Calculated properties

## In$_{2}$Sc$_{6}$N (Fm-3m, cubic)
DFT (r2SCAN) results
electrons outside the atoms per formula unit: 0.65

## PdCaSr$_{2}$Ba (P4/mmm, tetragonal)
DFT (r2SCAN) results
electrons outside the atoms per formula unit: 0.14

## ZnIrSc$_{4}$ (F-43m, cubic)
DFT (r2SCAN) results
electrons outside the atoms per formula unit: 0.23

## Sn$_{3}$Sc$_{9}$C$_{2}$ (P-3m1, trigonal)
DFT (r2SCAN) results
electrons outside the atoms per formula unit: 0.32